First-principles data

- Pd3CuSn2 (space group Immm): PBE D(E) averaged from about 0.2 eV below to about 0.2 eV above EF 0.424 states/eV per atom, Voigt–Reuss–Hill shear modulus 25.47 GPa, E_Hill 71.09 GPa, polycrystalline Poisson's ratio ν (Hill average) 0.395, longitudinal sound velocity vl (polycrystalline) 3.924 km/s, vt (polycrystal) 1.632 km/s